Computed values

Within HSE06, Sc₅PS₄ [Immm] is found to have a density of states within about 0.2 eV of the Fermi energy of 0.390 states/eV per atom. Ag [Cmcm] was studied in AM05, where its density of states within about 0.4 eV of the Fermi energy equals 0.270 states/eV per atom.